| Formula | System | Method | Remark | Result |
|---|---|---|---|---|
| aqueous cleavage of the Si-O bond of Si(CH3)3-OSi(OH)3 (a cluster model of a silylated oxide or low-k film) by HCl | 1 M pre-complexed etchant, +3 explicit H2O, direct reaction, no adduct formed | ωB97M-V/SMD//B3LYP-D4 | this method missed its lab check | reactant-complex free energy at 25 °C, referenced to the free reactants 13.2 kJ mol⁻¹; transition-state free energy relative to infinitely separated reactants at 25 °C (Si–Cl bond forms as Si–O bond breaks, with H transfer) 95.7 kJ mol⁻¹; relative Gibbs energy of the post-reaction complex (25 °C, separated reactants as zero) 44.5 kJ mol⁻¹ |
| the aqueous cleavage of the Si-N bond of SiF-NH at a corner of the cage Si4(NH)6, whose other corners bear H (a cluster model of silicon nitride) by H3PO4 | 3 further explicit waters, etchant at 1 mol/L, associative path | LC-ωPBE-D3(BJ)/SMD//B3LYP-D4 | this method missed its lab check | reactant-complex free energy at 25 °C, referenced to the free reactants -3.4 kJ mol⁻¹; first transition-state free energy referenced to the reactants at infinite separation (silicon–oxygen bond formation, 25 °C) 17.6 kJ mol⁻¹; ΔG of the first intermediate (adduct) vs. separated reactants at 25 °C -30.6 kJ mol⁻¹; Gibbs energy ΔG of the 2nd intermediate (addition complex) relative to the infinitely separated reactants at 25 °C -35.2 kJ mol⁻¹; relative Gibbs energy of the post-reaction complex (25 °C, separated reactants as zero) -130.9 kJ mol⁻¹ |
| cleavage of the Si–C bond in Si(OH)3-CH2SiH3 (model cluster for SiC or SiCO) by aqueous OH⁻ | no further explicit waters, etchant at 1 mol/L, associative path | LC-ωPBE-D3(BJ)/SMD//B3LYP-D4 | this method missed its lab check; with so few waters the separated reactants lie too high, so the etchant seems too reactive | reactant-complex free energy at 25 °C, referenced to the free reactants -44.4 kJ mol⁻¹; first transition-state free energy referenced to the reactants at infinite separation (silicon–oxygen bond formation, 25 °C) 16.5 kJ mol⁻¹; G(adduct intermediate) − G(separated reactants) at 25 °C -13.8 kJ mol⁻¹; ΔG_TS2 relative to the free reactants (Si-C breaking with H transfer, T = 25 °C) 50.8 kJ mol⁻¹; relative Gibbs energy of the post-reaction complex (25 °C, separated reactants as zero) -110.9 kJ mol⁻¹ |
| the aqueous oxidation of the Si-H bond of Si(SiH3)(OH)2-H (a cluster model of silicon) by H2O2 | 3 further explicit waters, etchant at 1 mol/L, multistep oxidation | ωB97M-V/C-PCM//B3LYP-D4 | this method missed its lab check | reactant-complex free energy at 25 °C, referenced to the free reactants 19.5 kJ mol⁻¹; G(adduct intermediate) − G(separated reactants) at 25 °C 80.4 kJ mol⁻¹; second transition-state free energy at 25 °C for oxygen–hydrogen bond formation with hydrogen transfer and cleavage of the Si–H and O–O bonds, referenced to infinitely separated reactants 124.3 kJ mol⁻¹; relative Gibbs energy of the post-reaction complex (25 °C, separated reactants as zero) -436.7 kJ mol⁻¹ |
| the aqueous cleavage of the Si-F bond of SiH3-F by OH⁻ | 3 further explicit waters, etchant at 1 mol/L, associative path | ωB97M-V/SMD//B3LYP-D4 | this method missed its lab check | reactant-complex free energy at 25 °C, referenced to the free reactants 30.9 kJ mol⁻¹; G(adduct intermediate) − G(separated reactants) at 25 °C -22.4 kJ mol⁻¹; ΔG‡(TS2) with respect to the separated reactants for Si–F bond scission at 25 °C -11.7 kJ mol⁻¹; relative Gibbs energy of the post-reaction complex (25 °C, separated reactants as zero) -32.4 kJ mol⁻¹ |
| Si-O bond-breaking step in wet etching of SiO2 (modeled by the Si(OSiH3)F2-OSiH3 cluster) by liquid water | microsolvated by 3 additional waters, in pure water, associative channel | r2SCAN-D4/SMD//B3LYP-D4 | this method missed its lab check | reactant-complex free energy at 25 °C, referenced to the free reactants 21.6 kJ mol⁻¹; first transition-state free energy referenced to the reactants at infinite separation (silicon–oxygen bond formation, 25 °C) 38.7 kJ mol⁻¹; ΔG of the first intermediate (adduct) vs. separated reactants at 25 °C 22.1 kJ mol⁻¹; Gibbs energy ΔG of the 2nd intermediate (addition complex) relative to the infinitely separated reactants at 25 °C 25.0 kJ mol⁻¹; Gibbs energy ΔG of transition state 3 (hydrogen transfer step) with respect to infinitely separated reactants at 25 °C 32.0 kJ mol⁻¹; relative free energy ΔG of the adduct INT3 at 25 °C with the separated reactants as reference 35.7 kJ mol⁻¹ |
| the aqueous cleavage of the Si-N bond of Si(OH)F2-NHSiH3 (a cluster model of silicon nitride) by H3PO4 | 3 further explicit waters, etchant at 1 mol/L, associative path | r2SCAN-D4/SMD//B3LYP-D4 | this method missed its lab check | reactant-complex free energy at 25 °C, referenced to the free reactants 12.1 kJ mol⁻¹; first transition-state free energy referenced to the reactants at infinite separation (silicon–oxygen bond formation, 25 °C) 24.1 kJ mol⁻¹; ΔG of the first intermediate (adduct) vs. separated reactants at 25 °C 10.8 kJ mol⁻¹; ΔG(separated reactants → TS2) at 25 °C (H transfer) 19.7 kJ mol⁻¹; Gibbs energy ΔG of the 2nd intermediate (addition complex) relative to the infinitely separated reactants at 25 °C -2.1 kJ mol⁻¹; relative Gibbs energy of the post-reaction complex (25 °C, separated reactants as zero) -37.0 kJ mol⁻¹ |
| hydrolytic cleavage of Ge–H by liquid water in the GeH(SiH3)F–H cluster representing SiGe | microsolvated by 3 additional waters, in pure water, associative channel | ωB97M-V/SMD//B3LYP-D4 | this method missed its lab check | reactant-complex free energy at 25 °C, referenced to the free reactants 18.4 kJ mol⁻¹; G(adduct intermediate) − G(separated reactants) at 25 °C 16.8 kJ mol⁻¹; Gibbs free energy of TS2 (Ge–H cleavage and 4 H transfers) relative to the separated reactants at 25 °C 137.7 kJ mol⁻¹; relative Gibbs energy of the post-reaction complex (25 °C, separated reactants as zero) 2.9 kJ mol⁻¹ |
| HF-induced splitting of GaCl2(H2O)-NH2 (GaN model cluster) at its Ga–N bond under aqueous conditions | 3 additional explicit H₂O, etchant at 1 mol L⁻¹, path starting with binding of the new group at the metal center | ωB97M-V/SMD//B3LYP-D4 | this method missed its lab check; includes the metal's uptake of water; the metal may hold too few waters | reactant-complex free energy at 25 °C, referenced to the free reactants 15.6 kJ mol⁻¹; G(TS1) − G(separated reactants) for Ga–F bond formation with H transfer at 25 °C 35.9 kJ mol⁻¹; G(intermediate) − G(separated reactants) at 25 °C (bond intact, new non-aqua ligand on the metal) 0.3 kJ mol⁻¹; relative Gibbs energy of TS2 (Ga-N cleavage and H transfer, 25 °C, separated reactants = 0) 48.0 kJ mol⁻¹; relative Gibbs energy of the post-reaction complex (25 °C, separated reactants as zero) -9.5 kJ mol⁻¹ |
| the aqueous cleavage of the Si-H bond of Si(SiH3)(CH3)(OH)-H (a cluster model of silicon with carbon) by HF | 3 further explicit waters, etchant at 1 mol/L, associative path | ωB97M-V/SMD//B3LYP-D4 | this method missed its lab check | reactant-complex free energy at 25 °C, referenced to the free reactants 22.4 kJ mol⁻¹; G(adduct intermediate) − G(separated reactants) at 25 °C 68.1 kJ mol⁻¹; free energy of the Si–H cleavage/H-transfer transition state TS2 at 25 °C relative to the reactants at infinite separation 71.0 kJ mol⁻¹; relative Gibbs energy of the post-reaction complex (25 °C, separated reactants as zero) -81.4 kJ mol⁻¹ |
| the aqueous cleavage of the Si-C bond of SiF3-CH3 (a cluster model of a low-k organosilicate) by two HF | 3 further explicit waters, etchant at 1 mol/L, its parts already together, associative path | LC-ωPBE-D3(BJ)/SMD//B3LYP-D4 | this method missed its lab check | reactant-complex free energy at 25 °C, referenced to the free reactants 30.3 kJ mol⁻¹; G(TS1) − G(separated reactants) for Si–F bond formation with H transfer at 25 °C 47.3 kJ mol⁻¹; G(adduct intermediate) − G(separated reactants) at 25 °C 39.9 kJ mol⁻¹; Gibbs energy of the second transition state relative to the separated reactants (Si-F forms, Si-C breaks and H transfer, 25 °C) 143.7 kJ/mol; relative Gibbs energy of the post-reaction complex (25 °C, separated reactants as zero) -80.3 kJ mol⁻¹ |
| oxidation of the Ge–H bond in the Ge cluster model GeH(GeH3)2-H by H2O2 in aqueous solution | 4 additional explicit water molecules, 1 M etchant, single-step oxidation | r2SCAN-D4/SMD//B3LYP-D4 | this method missed its lab check | reactant-complex free energy at 25 °C, referenced to the free reactants 27.0 kJ mol⁻¹; transition-state free energy at 25 °C referenced to infinitely separated reactants (Ge–O and H–O bonds formed, Ge–H and O–O bonds broken, 3 H transferred) 88.4 kJ mol⁻¹; relative Gibbs energy of the post-reaction complex (25 °C, separated reactants as zero) -335.1 kJ mol⁻¹ |